| Formula | System | Theory | Remark | Lowest migration barrier over all orientations under +2% biaxial strain in the (001) plane [eV] |
|---|---|---|---|---|
| zinc-blende aluminum arsenide | diffusion of the Hf<sub>Al</sub>-V<sub>Al</sub> complex, path: the lowest for long-range travel, charge -2 | DFT (r2SCAN) | it may have changed its form; not checked against measurements | 1.718 |